First-principles data

Q: What does PET-OMAD-S (machine-learned potential) give for monoclinic As3P in Cm, No. 8 (remark: doubtful: it includes the strain energy of another functional's geometry)?
A: The mixing enthalpy (reference states: P and As, both in space group Cmce) is 26.16 meV atom⁻¹.